Crystal; System; Method; Remark; Energy relative to bulk corundum (α phase, R3̄c) and isolated H₂O at 0 K [meV per cation]
a free-standing (11-20) film of 6 cation layers cut from α (corundum, R-3c) Al2O3; indexed on a 4.8 × 4.8 × 13.0 Å cell, with 4 H2O taken up on each face per 36 Å² cell; r2SCAN+rVV10; not checked against measurements; -90.7